Simulation summary

LDA predicts that a neutral Ti vacancy (site 2 of 2) in Ti4VCrN6 (C2/m) (24-atom cell) (remark: doubtful) has a density of states within about 0.4 eV of the Fermi level of 0.466 states/eV per atom, a spin polarisation near the Fermi level of 5.04 %, a net spin moment of the cell of 2.511 μB and a largest spin moment on one atom of 2.032 μB. GGA-PBEsol predicts that the In(Nb) defect (site 1 of 2) in monoclinic Nb₆C₅ (1-in-18 replacement) has a density of states within about 0.4 eV of the Fermi level of 0.323 states/eV per atom. GGA-PBEsol gives RuNiCuAl₂(100) surface (I4mm, tetragonal) (thickness t = 8.9 Å) a density of states within about 0.2 eV of the Fermi level of 0.545 states/eV per atom. r²SCAN gives Ti substituting for Nb in Nb2Pd (Fmmm) (1 in 18) a substitution energy of -0.1 eV. r²SCAN+D3(BJ) gives BaZnO₂(100) surface (Pna2₁, orthorhombic) (thickness t = 6.3 Å) a surface energy of 0.7 J/m2. GGA-PBEsol predicts that the Pb(Al) defect (site 4 of 5) in Pt₃NiAl₅ (P3m1, trigonal) (1-in-20 replacement) has a density of states within about 0.4 eV of the Fermi level of 0.530 states/eV per atom. PET-OMat-S (machine-learned potential) predicts that Hf2BiSb5 (Cm) has a formation energy of -0.2 eV/atom. GGA-PBEsol gives the In(Si) defect in Ni₇Si (Fm3̄m, cubic) (1-in-4 replacement) a lattice constant a of 6.983 Å, a mean distance from the doped site to its 12 nearest neighbours of 2.564 Å and a change in volume per atom of 2.592 %. PET-OMat-S (machine-learned potential) predicts that the neutral Ga(As) defect (site 2 of 4) in InGa₄NAs₄ (Cm, monoclinic) (vs. pure elements, 30 atoms/cell) has a formation energy of 1.3 eV. r²SCAN gives the Hf(Ta) defect in ScTaFe₄ (F4̄3m, cubic) (1-in-4 replacement) a density of states within about 0.4 eV of the Fermi level of 0.504 states/eV per atom, a spin polarisation near the Fermi level of 7.39 % and a largest spin moment on one atom of 2.462 μB. r²SCAN gives Ti₅Sb₃(101) surface (I4/mcm, tetragonal) (thickness t = 7.2 Å) a work function of 4.0 eV. r²SCAN gives Fe₇Ni₂(0001) surface (P3̄m1, trigonal) (thickness t = 21.9 Å) a density of states within about 0.2 eV of the Fermi level of 0.657 states/eV per atom, a spin polarisation near the Fermi level of -60.78 % and a largest spin moment on one atom of 3.037 μB. rVV10 gives As₂PTe₃ (Cm, monoclinic) an energy of mixing from AsTe and PTe in the P-3m1 structure of -1.663 meV/atom. HSE06+D3(BJ) gives TaOCl₂Br (C2/m, monoclinic) a computed widest gap near the Fermi level of 3.803 eV and a computed gap between filled and empty levels of 3.803 eV. BLYP gives Ir₂Rh₉Pt (P4/mmm, tetragonal) a density of states within about 0.4 eV of the Fermi level of 1.341 states/eV per atom. GGA-PBEsol predicts that a (111) film of NbW (approximately 7 Å thick, with V on the outermost Nb sites) has a density of states within about 0.2 eV of the Fermi level of 1.347 states/eV per atom, a spin polarisation near the Fermi level of -14.11 % and a largest spin moment on one atom of 0.697 μB. GGA-PBEsol gives VPt₄(101) surface (I4/m, tetragonal) (thickness t = 9.8 Å) a surface energy of 2.6 J/m2. PET-MAD-S 1.6 (machine-learned potential) gives Heusler MgNi₂In(110) surface (Fm3̄m, cubic) (thickness t = 8.6 Å) a surface energy of 1.2 J/m2. B3LYP predicts that a neutral Ga-on-Al antisite in Al2GaB3N6 (P31m) (36-atom cell) has a computed widest gap near the Fermi level of 5.902 eV and a computed gap between filled and empty levels of 5.902 eV. LDA predicts that the (100) surface of ScNiSn (Pnma) (13.2 Å film) has a density of states within about 0.2 eV of the Fermi level of 0.635 states/eV per atom. LDA predicts that Ba₂Al(110) surface (C2/m, monoclinic) (thickness t = 8.8 Å) (remark: doubtful: a label or description may not fit the structure that was computed) has a work function of 2.4 eV. GGA-PBEsol gives the (11-20) surface of Ba2Au2SnAs (P-6m2) (9.2 Å film) a surface energy of 0.7 J/m2. EAM (force field) predicts that the (11-20) surface of Ti2PtNiAl2 (P-6m2) (6.5 Å film) has a surface energy of 1.3 J/m2. GGA-PBEsol gives the (110) surface of Y5RuIr4 (P4/mmm) (9.6 Å film) (remark: doubtful) a density of states within about 0.2 eV of the Fermi level of 0.592 states/eV per atom.